Computed values

formula	space group	method	mean electron effective mass [electron masses]
C20H40CuN6O8	P-1	r²SCAN+rVV10	24.00
FrLiZnPo2	I-4m2	r²SCAN+rVV10	0.11
CaZr2F10	C2/c	r2SCAN	4.20
MgS2O7	P-1	r2SCAN	0.64
CsLiGa2H8	R-3	r2SCAN	0.61
KHoS2	R-3m	r²SCAN+rVV10	0.54
K4N2Br3	C2/c	r²SCAN+rVV10	42.00
C5H5N3OS	P21/c	r²SCAN+rVV10	1.60
HgInSeBr	P3m1	r²SCAN+rVV10	0.18
MnGaIrO6	C2/c	r²SCAN+U	1.10
SrSi(AsO4)2	C2/m	r2SCAN	0.48
BiWO4F	C2/m	r2SCAN	2.30